compound	space group	theory	B$_0$ [GPa]
Nb3VIr4	P2/m	r2SCAN	271
Al$_2$La$_6$Se$_{14}$Si	No. 143	r2SCAN+rVV10	56
Pd$_5$Se$_2$	No. 15	r2SCAN	128
Ni2NdGe2	I4/mmm	r2SCAN	123
RhTa$_5$W$_4$	No. 123	r2SCAN	258
Hf2Ti2C3	C2/m	r2SCAN	195
B$_2$OsYb	No. 62	r2SCAN	212
Al$_3$Cu$_2$Hf$_3$Rh	No. 189	r2SCAN	150
Ir$_4$YZr	No. 216	r2SCAN	238
lead sesquioxide	No. 62	r2SCAN	126
calcium monocarbide	No. 12	r2SCAN+rVV10	32
Cu$_2$Ni$_2$Zn	No. 12	r2SCAN	178
Cr$_5$MgS$_8$	No. 119	r2SCAN	86
GeInRh$_2$Sr	No. 129	r2SCAN	109
Ho5Tl3	I4/mcm	r2SCAN	61
CCuTi$_3$	No. 63	r2SCAN	160